Computed values

Calculations on As2Ga5N3 (#160) with PET-OMat-S (machine-learned potential) (remark: without LO-TO splitting) yield a top optical phonon of 605 cm⁻¹.
With r²SCAN, we obtain for PtRu3Sc2 (#166) (remark: without LO-TO splitting) a top optical phonon of 296 cm⁻¹.
Calculations on BaCu2S3SeTi (#1) with r²SCAN (remark: without LO-TO splitting) yield a top optical phonon of 430 cm⁻¹.
Calculations on RbKNaP (P63mc) with PET-OMat-S (machine-learned potential) (remark: without LO-TO splitting) yield a top optical phonon of 168 cm⁻¹.
With GGA-PBEsol, we obtain for CsRbTeF6 (P3) (remark: without LO-TO splitting) a top optical phonon of 505 cm⁻¹.
Calculations on Cs2F4O2Os (#12) with r2SCAN+D3(BJ)-ATM (remark: without LO-TO splitting) yield a top optical phonon of 950 cm⁻¹.
Calculations on Co4Fe3Ge (#123) (under 8 GPa) with r²SCAN (remark: without LO-TO splitting) yield a top optical phonon of 327 cm⁻¹.
Calculations on AsGaInP (#25) with HSE (remark: without LO-TO splitting) yield a top optical phonon of 347 cm⁻¹.
Calculations on Li3BN2 (P42/mnm) (at 5 GPa) with DFT-LDA (remark: without LO-TO splitting) yield a top optical phonon of 1772 cm⁻¹.
With r²SCAN, we obtain for CaP2Sn (#122) (remark: without LO-TO splitting) a top optical phonon of 355 cm⁻¹.
With HSE06+D3, we obtain for Al2BrIS2 (#8) (applied [010]–[100] shear of +1.2%) (remark: without LO-TO splitting) a top optical phonon of 500 cm⁻¹.
With AM05, we obtain for I6K2Te (#225) (remark: without LO-TO splitting) a top optical phonon of 168 cm⁻¹.